[PBEsol ΔSCF on r2SCAN+rVV10 geometries] bare TiN(100) surface, surface Ti atom (bonded to 5 N, and to C of the adsorbate; 0.1 Å below the adsorbate-free surface's top heavy atom; one of 2 alike) beside the adsorbed product of the step RuCp2 → Ru(C5H5)* + C5H5*, coverage 0.86 per nm² (remark: its lab check passed, but had no case like this; its calibration, in a metal, may not carry over; the product may have lower forms): BE(Ti 2p3/2) relative to the Fermi edge with single-line experimental calibration = 454.90 eV
[LAK ΔSCF on r2SCAN geometries] TiN(111)/HfO₂(001)/TiN(111) heterostructure with HfO₂ in the monoclinic phase, Ti atom (bonded to 3 O at 2.02 to 2.33 Å and 3 N at 2.07 to 2.10 Å; in the electrode's outer plane) in a stack (remark: atoms' shifts narrowly missed their lab check; one small model of the interface): Ti 2p3/2 XPS peak position in binding energy (EF = 0, calibrated to one measured peak) = 454.90 eV, shift in Ti 2p binding energy from its average over the electrode's interior titanium atoms = -0.18 eV
[r2SCAN ΔSCF on r2SCAN+rVV10 geometries] clean C54-TiSi₂(001), surface Ti atom (bonded to 8 Si, and to F of the adsorbate; 0.1 Å above the adsorbate-free surface's top heavy atom) beside intact adsorbed WF6, coverage 0.64 per nm² (remark: its lab check passed, but had no case like this; the thin slab distorts; the surface is metastable, as it has a lower form; its calibration, in a metal, may not carry over; at best metastable, as a reacted form is lower): BE(Ti 2p3/2) relative to the Fermi edge with single-line experimental calibration = 454.29 eV
[PBEsol ΔSCF on r2SCAN+rVV10 geometries] clean anatase TiO₂(101) surface, surface Ti atom (bonded to 7 O; 1.4 Å below the adsorbate-free surface's top heavy atom) beside reacted F2 (split into 2 × F (on Ti)), coverage 0.86 per nm² (remark: its lab check passed, but had no case like this; its calibration, in a metal, may not carry over; other products may be lower; less sure for a transition metal in a compound): Ti 2p3/2 XPS binding energy referred to the vacuum level of the surface before adsorption and calibrated to a single measured peak = 463.12 eV
[LAK ΔSCF on r2SCAN geometries] metal-insulator-metal stack (amorphous SiO₂, TiN(001) electrodes, O excess of 1.7 atoms/nm²), Ti atom (bonded to 6 N at 2.10 to 2.14 Å; 4.2 Å into the electrode from the electrode's outer plane) in a stack (remark: atoms' shifts narrowly missed their lab check; one small model of the interface): Ti 2p3/2 XPS peak position in binding energy (EF = 0, calibrated to one measured peak) = 454.96 eV, shift in Ti 2p binding energy from its average over the electrode's interior titanium atoms = -0.01 eV